ZrHf3C4 [Pm-3m] (lattice fixed to that of Hf3TaC4) was studied in MACE-MPA-0 (machine-learned potential), where its longitudinal speed of sound in a polycrystal equals 7.335 km/s, its transverse speed of sound in a polycrystal equals 4.374 km/s and its elastic Debye temperature equals 626.9 K.
Within DFT-LDA, lithium gallium oxide [P4_12_12] (lattice fixed to that of LiAlO2) is found to have a hole mass (harmonic mean over directions) of 1.531 m_e.
Within DFT (PBE), Al6Co [I4/mmm] is found to have a formation energy of -0.16 eV per atom.
Ti3Zr3Hf2Si8 [Pmm2] was studied in r2SCAN meta-GGA, where its formation energy equals -0.50 eV per atom.
AlScGaN3 [Imm2] was studied in DFT-LDA, where its volume equals 9.5 Å³ per atom.
Within DFT (PBE), CrTiPb2O6 [P4/mmm] is found to have a net magnetic moment of 0.20 μB per atom.
lead tetrafluorostannate [C222_1] was studied in PET-OMAD-S (machine-learned potential), where its volume equals 17.5 Å³ per atom.
WMoIr2Co4 [Amm2] was studied in PET-OMat-S (machine-learned potential), where its shear modulus (Hill average) equals 140.9 GPa, its Young's modulus (Hill average) equals 359.5 GPa, its Poisson's ratio (Hill average) equals 0.276, its longitudinal speed of sound in a polycrystal equals 5.579 km/s, its transverse speed of sound in a polycrystal equals 3.104 km/s and its elastic Debye temperature equals 440.2 K.